Computed values

We ran r²SCAN+SOC on a titanium atom occupying a tantalum lattice site in Ta2WMo2Si3 [C2/c, #15] (1 in 8) and found that its electronic DOS in a window of about ±0.4 eV centered on the Fermi energy is 0.473 states/eV per atom. When the (100) surface of Mg3IrCu [Cmcm] (8.9 Å film) is calculated with r2SCAN meta-GGA, the work function is 3.74 eV. When the (1 0 0) surface of GdAlO3 perovskite (10.6 Å film) is calculated with DFT (PBEsol), the ionization energy is 6.17 eV. When Ni substituting for Au in CaMg2Au2 [P2/m] (1 in 12) is calculated with PET-OMat-S (machine-learned potential), the substitution energy E_sub is 1.32 eV. When MgAg2TiSe4 [I-4, #82] is calculated with DFT (PBEsol), the lattice parameter a is 5.920 angstrom, the lattice constant c is 11.53 angstrom, the volumetric mass density is 4.961 g/cc, the nearest-neighbor distance averaged over all atoms is 2.470 angstrom and the shortest interatomic distance d_min is 2.395 angstrom. We ran SG4 on a neutral aluminum-site vacancy (next to 8 Al, 2 Mo and 2 Ta) in TaMoCuAl8 [Cm, #8] (33-atom cell, from the pure elements) (remark: doubtful: it includes the strain energy of another functional's geometry) and found that its formation energy is 2.11 eV. We ran TM on the (11-20) surface of CrIr [P-6m2, #187] (6.6 Å film) and found that its work function is 4.65 eV. When BaInTeO6 [P312, #149] is calculated with HSE06 hybrid DFT, the electronic DOS in a window of about ±0.2 eV centered on the Fermi energy is 0.850 states/eV per atom. When the (11-20) surface of Ti4AlSiN2 [P-6m2, #187] (5.9 Å film) is calculated with HSE12s, the electronic DOS in a window of about ±0.2 eV centered on the Fermi energy is 0.387 states/eV per atom. We ran DFT-LDA on the (110) surface of Zr5Ru4Ni [P4/mmm] (9.1 Å film) and found that its electronic DOS in a window of about ±0.2 eV centered on the Fermi energy is 0.802 states/eV per atom. When Cl substituting for F in BaRhF6 [R-3m] (1 in 18) is calculated with DFT-LDA, the electronic DOS in a window of about ±0.4 eV centered on the Fermi energy is 0.716 states/eV per atom. We ran HSE12 on NbMoN2 [P-31m, #162] and found that its electronic DOS in a window of about ±0.4 eV centered on the Fermi energy is 0.348 states/eV per atom. We ran r2SCAN meta-GGA on the (1 0 0) surface of Ba2InO3Cl [P4/nmm, #129] (6.3 Å film) and found that its electron affinity is 2.62 eV. We ran rev-vdW-DF2 on LiRhS2 [P-3m1, #164] and found that its bulk modulus B0 is 75 GPa. We ran r2SCAN meta-GGA on the (1 0 0) surface of La5NiTe2 [Pbam, #55] (12.1 Å film) and found that its nearest-neighbor distance averaged over all atoms is 2.978 angstrom, its slab thickness between the outermost nuclei is 11.44 angstrom and its shortest interatomic distance d_min is 2.663 angstrom. When TbTaO4 [C2/c, #15] is calculated with DFT (PBEsol), the average volume per atom is 12.3 Å³/atom. We ran HISS on Y5SnSe4 [I4/m, #87] and found that its electronic DOS in a window of about ±0.4 eV centered on the Fermi energy is 0.350 states/eV per atom. When HfMoN2 [P-6m2, #187] is calculated with DFT (PBEsol), the E_f is -1.12 eV per atom. When the (0 1 0) surface of TaCo [Cmcm, #63] (8.3 Å film) is calculated with r2SCAN meta-GGA, the surface energy γ is 2.94 J/m2. We ran DFT (PBEsol) on the (1 1 0) surface of Mg2Cr2O7 [C2/m, #12] (14.8 Å film) and found that its net spin moment is 0.18 μB per atom. We ran DFT-LDA on tetragonal SrCuO2 and found that its electronic DOS in a window of about ±0.4 eV centered on the Fermi energy is 0.238 states/eV per atom. We ran PET-MAD-S 1.6 (machine-learned potential) on a tantalum atom occupying a scandium lattice site in ScAu2Zn [Fm-3m, #225] (1 in 8) and found that its substitution energy E_sub is 2.39 eV. We ran r2SCAN meta-GGA on a neutral nitrogen-site vacancy (site 1 of 4) in Sc2InN3 [Pmmm, #47] (24-atom cell) and found that its calculated largest spacing between adjacent energy levels near the Fermi level is 0.679 eV and its calculated energy separation between the highest filled and lowest empty states is 0.000 eV. We ran r2SCAN meta-GGA on a bismuth atom occupying an arsenic lattice site in Hf4C2AsS [P-6m2, #187] (1 in 4) and found that its electronic DOS in a window of about ±0.4 eV centered on the Fermi energy is 0.303 states/eV per atom. We ran DFT (PBEsol) on a thin film exposing the (10-10) face of TiPdIn (about 8 Å thick, with Mg for the outermost In) and found that its electronic DOS in a window of about ±0.2 eV centered on the Fermi energy is 0.983 states/eV per atom. When Ti2GaN [R3m, #160] is calculated with r2SCAN meta-GGA, the average volume per atom is 12.9 Å³/atom. When Ga3AlP2Sb2 [Pm, #6] is calculated with M11, the calculated energy band gap is 4.59 eV. When a substitutional lanthanum impurity in W (12.5% La) is calculated with DFT (PBEsol), the electronic DOS in a window of about ±0.4 eV centered on the Fermi energy is 0.606 states/eV per atom. We ran HSE06 hybrid DFT on a neutral titanium-site vacancy (site 1 of 2) in Ti4GeC2P [P-6m2, #187] (32-atom cell) and found that its electronic DOS in a window of about ±0.4 eV centered on the Fermi energy is 0.343 states/eV per atom. We ran BLYP on the (100) surface of Co2Pt [C2/m] (15.4 Å film) and found that its work function is 4.50 eV. We ran HSE06 hybrid DFT on K5Rb3Th2Se8 [P1, #1] and found that its volumetric mass density is 3.698 g/cc, its nearest-neighbor distance averaged over all atoms is 3.064 angstrom, its lattice parameter a is 8.229 angstrom, its cell parameter along the b axis is 9.074 angstrom, its lattice constant c is 10.17 angstrom and its mean bond length at the K site for 4-fold coordination is 3.272 angstrom. We ran DFT (PBEsol) on C14 HfFe2 [P6_3/mmc, #194] and found that its electronic DOS in a window of about ±0.4 eV centered on the Fermi energy is 0.973 states/eV per atom, its spin polarization P close to the Fermi level is -8.78 % and its largest on-site spin moment is 1.660 μ_B.